Relaxed structures from a DFT study of interstitial Li at the B core of the 30° Shockley partial in BAs (F-43m)

They can include metastable forms and reference structures, such as a clean host or a free molecule. Learned potentials proposed many of the starting structures, and made any amorphous part.

The defect in the dipole's cell (As288B288Li, net moment 1 μB), relaxed in r2SCAN:
577
Lattice="18.0959 -16.6167 0.8433 17.1672 16.6167 -0.6945 0 0 13.5337" pbc="T T T"
As 10.554 7.944 -0.265
B 12.529 8.631 -0.168
B 24.258 8.642 -0.211
B 14.576 3.103 -0.057
As 14.527 5.175 -0.114
As 20.397 5.18 -0.093
B 16.482 5.865 -0.092
B 22.335 5.879 -0.137
As 16.465 7.937 -0.104
As 22.318 7.941 -0.147
B 18.42 8.626 -0.099
As 12.548 10.715 -0.145
As 18.428 10.697 -0.076
B 14.524 11.396 -0.084
B 20.38 11.386 -0.095
As 18.507 2.414 -0.02
B 20.441 3.112 -0.047
As 14.576 13.471 -0.013
As 20.408 13.457 -0.04
B 16.549 14.168 0.009
As 10.888 -0.383 0.143
As 16.665 -0.352 0.086
B 12.792 0.328 0.079
B 18.592 0.342 0.066
B 22.647 -2.408 0.229
B 10.934 -2.467 0.252
As 24.702 -5.866 0.382
B 9.052 -5.291 0.403
As 9.044 -3.265 0.395
As 7.092 -5.93 0.5
B 26.681 -5.169 0.476
As 26.663 -3.07 0.463
B 5.183 -2.47 0.611
As 5.244 -0.37 0.749
B 28.722 -2.392 0.792
B 3.35 0.348 0.825
As 34.772 -0.354 0.974
B 32.86 0.357 1.021
As 3.55 2.431 1.007
B 5.557 3.104 1.084
As 28.895 -0.282 1.197
As 5.596 5.184 1.158
B 29.116 3.185 1.296
As 29.141 5.235 1.323
B 7.582 5.849 1.319
B 25.251 5.914 1.443
B 9.567 8.651 1.393
As 9.645 2.358 1.496
As 27.181 2.527 1.488
As 11.564 5.165 1.495
As 23.319 5.198 1.541
As 13.517 7.942 1.541
As 25.24 7.963 1.45
As 21.43 2.424 1.646
B 11.605 3.086 1.563
B 23.354 3.132 1.584
As 17.469 5.175 1.61
B 13.528 5.863 1.558
B 19.415 5.866 1.599
As 19.396 7.934 1.588
B 15.483 8.629 1.584
B 21.343 8.623 1.558
As 15.497 10.704 1.61
As 21.344 10.686 1.578
B 17.459 11.393 1.627
B 21.524 0.352 1.732
As 15.575 2.411 1.66
B 17.518 3.105 1.659
As 17.501 13.467 1.689
B 19.458 14.163 1.679
B 17.753 -13.472 1.845
As 8.077 -0.562 1.846
As 13.753 -0.361 1.798
As 19.595 -0.349 1.762
As 25.39 -0.299 1.756
B 9.889 0.308 1.811
B 15.681 0.34 1.767
As 15.796 -14.17 1.854
As 17.8 -11.401 1.907
B 19.762 -10.713 1.925
As 19.779 -8.639 1.95
B 15.867 -7.944 1.945
As 15.85 -5.877 1.933
B 17.796 -5.185 1.923
As 11.911 -3.141 1.945
As 17.749 -3.115 1.873
B 13.838 -2.433 1.883
B 19.693 -2.421 1.871
B 13.916 -10.697 1.957
As 13.92 -8.634 1.976
B 21.743 -7.953 1.993
As 21.734 -5.875 1.975
B 11.946 -5.209 1.988
B 23.697 -5.178 2.039
As 23.654 -3.098 1.972
B 25.605 -2.364 2.044
As 25.694 -8.668 2.141
B 10.026 -7.981 2.075
As 10.017 -5.933 2.082
B 8.068 -2.565 2.094
As 27.68 -5.867 2.217
B 6.119 -5.25 2.217
B 27.161 0.575 2.182
As 6.13 -3.197 2.257
B 29.665 -5.2 2.378
B 6.336 0.314 2.444
As 29.714 -3.12 2.466
B 31.716 -2.439 2.53
As 2.384 -0.359 2.501
B 0.466 0.35 2.549
As 31.916 -0.354 2.701
B 30.05 0.366 2.811
As 6.555 2.381 2.774
As 30.086 2.465 2.932
B 28.169 5.924 3.035
B 8.578 3.026 3.092
B 26.205 3.289 3.14
As 8.578 5.133 3.057
As 26.207 5.294 3.132
As 10.555 7.946 3.12
B 10.554 5.849 3.152
B 22.341 5.877 3.245
As 22.321 7.939 3.236
B 12.528 8.634 3.218
B 24.266 8.629 3.172
As 12.546 10.719 3.242
As 12.621 2.397 3.304
As 24.323 2.462 3.278
B 14.573 3.101 3.327
B 20.447 3.11 3.336
As 14.525 5.174 3.27
As 20.401 5.179 3.29
B 16.48 5.865 3.292
As 16.465 7.937 3.279
B 18.42 8.627 3.284
As 18.43 10.698 3.307
B 14.522 11.398 3.304
B 20.383 11.388 3.287
As 20.417 13.461 3.341
B 18.611 0.343 3.446
B 24.355 0.371 3.394
As 18.512 2.414 3.362
As 14.569 13.474 3.377
B 16.542 14.168 3.399
As 18.705 -14.176 3.524
B 20.682 -13.479 3.55
As 10.827 -0.386 3.541
As 16.679 -0.351 3.467
As 22.471 -0.337 3.459
B 12.755 0.327 3.475
B 14.854 -13.46 3.574
As 14.883 -11.392 3.629
As 20.735 -11.406 3.617
B 16.834 -10.705 3.609
As 16.843 -8.635 3.633
B 18.797 -7.947 3.637
As 18.782 -5.875 3.624
B 14.869 -5.189 3.625
B 20.737 -5.186 3.647
As 14.825 -3.121 3.578
As 20.689 -3.114 3.59
B 10.925 -2.458 3.638
B 16.76 -2.423 3.552
B 22.634 -2.407 3.615
B 22.712 -10.727 3.68
As 11.005 -8.648 3.744
As 22.733 -8.644 3.701
B 12.945 -7.949 3.679
As 12.93 -5.887 3.669
B 24.707 -7.956 3.798
As 24.71 -5.859 3.765
B 9.038 -5.249 3.79
As 9.018 -3.192 3.786
As 26.7 -3.037 3.81
As 7.093 -5.931 3.883
B 26.686 -5.143 3.856
B 5.201 -2.471 3.992
B 27.227 0.566 4.005
B 28.734 -2.39 4.142
As 5.315 -0.381 4.114
B 3.395 0.341 4.189
As 34.754 -0.355 4.383
As 28.984 -0.317 4.425
B 32.835 0.354 4.435
As 3.559 2.426 4.384
B 5.561 3.102 4.459
As 5.599 5.183 4.537
B 29.133 3.198 4.647
As 27.213 2.517 4.717
As 29.146 5.242 4.696
B 7.584 5.85 4.702
B 9.565 8.658 4.777
As 9.625 2.352 4.881
B 11.596 3.079 4.948
As 11.56 5.161 4.88
As 23.317 5.199 4.932
B 13.526 5.86 4.942
B 25.249 5.918 4.856
As 13.517 7.939 4.924
As 25.24 7.965 4.854
B 21.341 8.622 4.94
As 25.522 -0.28 5.011
As 15.577 2.411 5.041
As 21.427 2.424 5.037
B 17.519 3.105 5.04
B 23.35 3.133 4.973
As 17.47 5.175 4.992
B 19.416 5.866 4.981
As 19.396 7.933 4.97
B 15.483 8.627 4.967
As 15.498 10.701 4.992
As 21.341 10.684 4.962
B 17.461 11.392 5.009
B 15.687 0.34 5.141
B 21.51 0.351 5.136
As 17.506 13.465 5.069
B 19.463 14.163 5.059
As 15.79 -14.171 5.246
B 17.75 -13.472 5.234
As 13.764 -0.361 5.169
As 19.587 -0.349 5.163
B 9.806 0.3 5.214
As 17.798 -11.4 5.292
B 13.919 -10.692 5.337
B 19.762 -10.711 5.31
As 19.78 -8.636 5.334
B 15.868 -7.943 5.329
As 15.85 -5.876 5.318
B 17.796 -5.185 5.307
As 11.914 -3.141 5.323
As 17.748 -3.115 5.258
As 23.676 -3.083 5.346
B 13.84 -2.433 5.263
B 19.69 -2.42 5.258
As 13.922 -8.632 5.359
B 21.746 -7.948 5.377
As 21.739 -5.869 5.358
B 11.948 -5.209 5.368
B 23.705 -5.167 5.418
B 25.64 -2.344 5.39
As 25.695 -8.666 5.524
B 10.026 -7.981 5.453
As 10.018 -5.934 5.453
B 8.05 -2.561 5.526
As 27.675 -5.857 5.598
B 6.116 -5.254 5.602
As 6.121 -3.203 5.649
B 29.657 -5.19 5.767
As 29.696 -3.105 5.849
As 8.051 -0.557 5.808
B 6.247 0.328 5.848
B 31.692 -2.433 5.92
As 2.409 -0.36 5.869
B 0.496 0.35 5.919
As 31.81 -0.341 6.11
B 29.862 0.39 6.195
As 6.535 2.388 6.162
As 30.035 2.471 6.315
As 8.575 5.133 6.442
B 28.175 5.912 6.416
B 8.571 3.027 6.478
B 26.267 3.119 6.51
As 26.242 5.203 6.508
B 10.553 5.848 6.535
As 10.554 7.946 6.501
B 22.334 5.88 6.628
As 22.318 7.941 6.62
B 12.528 8.633 6.599
B 24.258 8.642 6.556
As 12.547 10.717 6.62
B 24.506 0.386 6.732
As 12.627 2.398 6.684
As 18.506 2.414 6.746
As 24.345 2.445 6.651
B 14.576 3.103 6.71
B 20.44 3.113 6.719
As 14.527 5.175 6.653
As 20.396 5.181 6.673
B 16.482 5.865 6.675
As 16.465 7.937 6.663
B 18.42 8.626 6.668
As 18.428 10.697 6.691
B 14.524 11.397 6.683
B 20.38 11.385 6.672
As 20.408 13.457 6.727
As 22.554 -0.336 6.817
B 12.792 0.328 6.846
B 18.591 0.343 6.831
As 14.574 13.472 6.75
B 16.547 14.168 6.776
As 18.716 -14.176 6.904
B 20.689 -13.48 6.929
B 16.756 -2.424 6.936
As 10.888 -0.383 6.91
As 16.664 -0.352 6.853
B 14.829 -13.467 6.96
As 14.874 -11.396 7.012
As 20.738 -11.407 6.998
B 16.829 -10.707 6.993
As 16.842 -8.636 7.016
B 18.798 -7.946 7.021
As 18.785 -5.874 7.007
B 14.866 -5.19 7.009
B 20.741 -5.183 7.028
As 14.82 -3.121 6.962
As 20.697 -3.109 6.969
B 10.934 -2.466 7.019
B 22.65 -2.406 6.99
B 22.715 -10.729 7.062
As 11 -8.651 7.127
As 22.734 -8.644 7.084
B 12.943 -7.952 7.063
As 12.926 -5.888 7.053
As 24.709 -5.856 7.147
B 24.707 -7.954 7.18
B 9.052 -5.291 7.17
B 26.681 -5.133 7.24
As 9.044 -3.265 7.162
As 26.686 -3.019 7.189
As 7.092 -5.93 7.267
B 5.184 -2.47 7.378
B 28.707 -2.374 7.54
As 5.245 -0.37 7.516
B 3.352 0.348 7.592
As 34.775 -0.355 7.737
B 32.864 0.357 7.78
As 3.551 2.431 7.774
As 28.852 -0.293 7.908
B 5.557 3.105 7.851
As 5.597 5.185 7.924
B 29.114 3.192 8.057
As 29.14 5.239 8.087
B 7.582 5.851 8.086
B 25.251 5.915 8.209
As 25.24 7.963 8.217
B 9.566 8.657 8.158
As 9.645 2.358 8.263
As 27.182 2.526 8.251
B 11.605 3.086 8.33
B 23.353 3.134 8.343
As 11.564 5.165 8.262
As 23.319 5.2 8.306
B 13.528 5.864 8.325
As 13.517 7.942 8.307
B 21.343 8.623 8.325
As 21.344 10.686 8.345
As 15.575 2.411 8.427
As 21.43 2.424 8.41
B 17.518 3.105 8.425
As 17.469 5.175 8.377
B 19.415 5.866 8.366
As 19.396 7.934 8.355
B 15.482 8.629 8.35
As 15.496 10.704 8.375
B 17.459 11.394 8.393
B 19.458 14.163 8.446
As 19.595 -0.348 8.525
As 25.397 -0.291 8.505
B 15.681 0.34 8.533
B 21.524 0.353 8.489
As 17.501 13.468 8.455
As 15.797 -14.169 8.618
B 17.754 -13.472 8.611
As 17.749 -3.114 8.639
B 19.693 -2.42 8.635
As 8.077 -0.562 8.613
As 13.753 -0.361 8.565
B 9.889 0.308 8.578
As 17.8 -11.4 8.673
B 13.916 -10.695 8.723
B 19.763 -10.712 8.691
As 13.92 -8.633 8.742
As 19.78 -8.638 8.716
B 15.867 -7.943 8.712
As 15.85 -5.876 8.7
As 21.736 -5.873 8.741
B 17.797 -5.184 8.689
As 11.911 -3.141 8.712
As 23.661 -3.094 8.731
B 13.838 -2.433 8.65
B 10.026 -7.98 8.842
B 21.745 -7.951 8.759
As 10.017 -5.933 8.849
B 11.947 -5.209 8.755
B 23.699 -5.174 8.803
B 25.612 -2.353 8.782
As 25.695 -8.665 8.906
B 8.068 -2.565 8.861
B 27.169 0.57 8.931
As 27.678 -5.858 8.975
B 6.119 -5.25 8.984
As 6.13 -3.197 9.024
B 29.664 -5.197 9.144
As 29.709 -3.116 9.213
B 6.336 0.314 9.211
B 31.712 -2.439 9.294
As 2.384 -0.359 9.267
B 0.467 0.35 9.314
As 31.918 -0.353 9.454
B 30.052 0.374 9.494
As 6.555 2.381 9.541
As 30.089 2.47 9.684
As 8.578 5.134 9.823
B 28.169 5.925 9.801
B 8.578 3.026 9.858
B 26.206 3.29 9.901
As 26.207 5.295 9.898
B 10.554 5.849 9.918
As 10.554 7.946 9.884
B 24.266 8.629 9.939
As 24.319 2.473 10.039
As 14.525 5.174 10.037
B 22.341 5.876 10.011
As 16.465 7.937 10.046
As 22.321 7.939 10.003
B 12.528 8.634 9.984
As 12.546 10.719 10.006
B 24.338 0.388 10.117
As 12.621 2.397 10.07
As 18.512 2.414 10.128
B 14.573 3.101 10.094
B 20.447 3.11 10.101
As 20.401 5.179 10.056
B 16.481 5.865 10.059
B 18.42 8.627 10.051
As 18.43 10.698 10.074
B 14.521 11.399 10.071
B 20.383 11.388 10.055
As 14.568 13.474 10.14
As 20.417 13.461 10.108
As 16.679 -0.351 10.233
As 22.462 -0.335 10.219
B 12.755 0.327 10.243
B 18.611 0.343 10.211
B 16.542 14.169 10.165
As 18.706 -14.176 10.29
B 14.857 -13.458 10.338
B 20.682 -13.479 10.316
As 14.825 -3.121 10.345
B 16.761 -2.423 10.318
As 10.827 -0.386 10.308
As 14.884 -11.391 10.394
As 20.735 -11.406 10.383
B 16.834 -10.704 10.375
B 22.712 -10.727 10.447
As 16.844 -8.634 10.399
B 12.945 -7.949 10.446
B 18.798 -7.946 10.404
As 12.93 -5.887 10.436
As 18.783 -5.875 10.391
B 14.869 -5.189 10.392
B 20.737 -5.186 10.412
As 20.688 -3.114 10.354
B 10.925 -2.458 10.405
B 22.634 -2.406 10.374
As 11.005 -8.648 10.511
As 22.733 -8.643 10.467
As 24.71 -5.858 10.529
B 24.707 -7.956 10.564
B 9.038 -5.249 10.557
B 26.688 -5.144 10.621
As 9.018 -3.192 10.553
As 26.694 -3.035 10.559
As 7.093 -5.931 10.651
B 5.201 -2.471 10.759
B 27.237 0.571 10.753
B 28.744 -2.393 10.9
As 5.315 -0.381 10.882
B 3.394 0.341 10.956
As 34.753 -0.354 11.147
As 29.043 -0.295 11.128
B 32.833 0.356 11.194
As 3.558 2.426 11.151
B 5.56 3.102 11.226
As 5.599 5.182 11.304
B 29.136 3.193 11.408
As 27.212 2.52 11.481
As 29.147 5.24 11.461
B 7.584 5.849 11.468
B 9.566 8.653 11.542
As 9.625 2.351 11.648
As 11.56 5.16 11.646
B 25.249 5.917 11.622
As 25.24 7.965 11.622
B 11.596 3.079 11.715
B 23.349 3.133 11.74
As 23.317 5.2 11.7
B 13.526 5.86 11.708
B 19.416 5.866 11.748
As 13.517 7.939 11.69
As 19.396 7.933 11.737
B 15.483 8.627 11.733
B 21.342 8.622 11.707
As 21.341 10.684 11.729
As 25.447 -0.265 11.754
As 15.577 2.411 11.808
As 21.426 2.424 11.804
B 17.519 3.105 11.807
As 17.47 5.175 11.759
As 15.498 10.701 11.758
B 17.461 11.392 11.776
As 17.505 13.466 11.836
B 19.463 14.163 11.826
As 13.765 -0.361 11.936
As 19.585 -0.349 11.929
B 15.688 0.34 11.908
B 21.508 0.352 11.902
As 15.79 -14.17 12.01
B 17.75 -13.473 12
As 17.748 -3.115 12.025
B 13.841 -2.433 12.029
B 19.69 -2.421 12.024
B 9.806 0.3 11.981
As 17.798 -11.401 12.058
B 13.92 -10.694 12.103
B 19.762 -10.712 12.076
As 13.922 -8.632 12.125
As 19.779 -8.637 12.1
B 21.745 -7.95 12.143
B 15.868 -7.943 12.096
As 15.85 -5.876 12.085
As 21.737 -5.871 12.124
B 11.948 -5.21 12.135
B 17.796 -5.185 12.073
As 11.914 -3.141 12.09
As 23.659 -3.09 12.112
B 25.613 -2.358 12.141
B 10.026 -7.982 12.22
As 10.019 -5.935 12.22
B 23.704 -5.173 12.184
As 25.694 -8.668 12.29
B 8.049 -2.561 12.293
As 27.676 -5.863 12.36
B 6.116 -5.254 12.369
As 6.121 -3.203 12.415
B 29.657 -5.197 12.533
As 29.706 -3.113 12.615
As 8.051 -0.557 12.575
As 2.406 -0.36 12.636
B 6.247 0.328 12.615
B 31.699 -2.433 12.688
B 0.492 0.35 12.686
Li 27.498 -0.993 12.827
As 31.821 -0.342 12.877
As 6.535 2.388 12.929
B 29.881 0.391 12.961
As 30.037 2.473 13.083
B 8.571 3.026 13.245
As 8.575 5.133 13.209
B 28.176 5.907 13.183
B 26.266 3.116 13.278
As 26.242 5.202 13.275
B 10.553 5.847 13.302
As 24.342 2.447 13.422
B 24.485 0.386 13.514
As 12.627 2.398 13.451
As 22.541 -0.338 13.59
As 18.714 -14.176 13.671
B 14.831 -13.468 13.727
B 20.688 -13.481 13.696
As 14.82 -3.121 13.729
As 20.694 -3.111 13.738
B 16.756 -2.424 13.703
As 14.874 -11.396 13.779
As 20.737 -11.408 13.765
B 16.829 -10.708 13.76
B 22.714 -10.731 13.829
As 16.842 -8.636 13.783
B 12.943 -7.953 13.83
B 18.797 -7.947 13.787
As 12.926 -5.889 13.82
As 18.784 -5.875 13.774
B 14.866 -5.19 13.776
B 20.74 -5.184 13.796
As 11 -8.654 13.895
As 22.732 -8.647 13.851
B 24.705 -7.961 13.948
